pristine molybdenum (110) substrate, Mo atom (in ClMoO2; bonded to 2 O and Cl, and to 3 Mo of the surface) of reacted MoO2Cl2 (split into ClMo (on Mo), 2 × O (on Mo) and Cl (on Mo)), coverage 0.89 per nm² by PBEsol ΔSCF on r2SCAN+rVV10 geometries (remark: not checked against measurements; other products may be lower; less sure for a transition metal in a compound) => ΔBE(Mo 3d5/2) vs. Mo bonded to 2 O and 2 Cl in MoO2Cl2(g) after adding Φ of the adsorbate-free surface -6.62 eV
pristine cobalt (0001) substrate, Mo atom (in Cl2MoO; bonded to O and 2 Cl, and to 2 Co of the surface) of the adsorbed product of the step MoO2Cl2 → MoOCl2* + O*, coverage 1.19 per nm² by RPBE ΔSCF on r2SCAN+rVV10 geometries (remark: not checked against measurements; the product may have lower forms; about the mean of a spin-split line; less sure for a transition metal in a compound) => ΔBE(Mo 3d5/2) vs. Mo bonded to 2 O and 2 Cl in MoO2Cl2(g) after adding Φ of the adsorbate-free surface -5.52 eV